H-passivated Si(001)-2×1, except at the reaction site, with a single Ge atom in the closest non-bonded top-layer site of the same type, reaction Si2H6(g) → SiH3* + SiH3* (dissociative adsorption) at the two atoms of one dimer (bare Si and bare Si), periodic surface cell, 2.36 nm²
functional: HSE06-D3(BJ)//r2SCAN+rVV10 with a CCSD(T) cluster correction
remark: r2SCAN+rVV10 missed its lab check on barriers
activation barrier relative to the adsorbed state: 0.45 eV
TS energy vs. separated reactants: 0.03 eV
activation energy for the back reaction: 2.79 eV
max(Ej − Ei) over all states i and later states j of the reaction path: 0.45 eV